| Compound | Case | Functional | Average O–W bond length over 3 bonds to the defect O [Å] |
|---|---|---|---|
| 2H-WSe2 | substitutional oxygen impurity at the selenium site (OSe), 2H, expt. lattice, q = 0, defect point group C_3v | RPBE | 2.088 |